DFT results

With DFT (r2SCAN), we obtain for a Ga atom (bonded to 4 O; 3.49 Å from the defect) at an O vacancy holding two H (charge +2; as one H on metal and a hydroxyl; the missing O was bonded to 2 In, 1 Ga and 1 Zn; nearest metals Zn at 2.0 Å, Ga at 2.1 Å, In at 2.5 Å, In at 2.9 Å and Ga at 3.2 Å) in a-InGaZnO (In:Ga:Zn = 1:2:1) (remark: not checked against measurements; a learned potential made the glass; without the cell's charged background, about 0.2 eV higher per unit of positive charge; with the core hole its sign may differ) an initial-state contribution to the Ga 1s binding energy shift from the average over Ga atoms in the defect-free film of -0.45 eV and an initial-state chemical shift of the Ga 1s XPS binding energy from the same atom's defect-free value of 0.01 eV.

With hybrid DFT (HSE06), we obtain for As_S in wurtzite cadmium monosulfide (remark: not checked against measurements) a luminescence band width at 300 K for capture of an electron by the defect with charge 0 of 0.37 eV.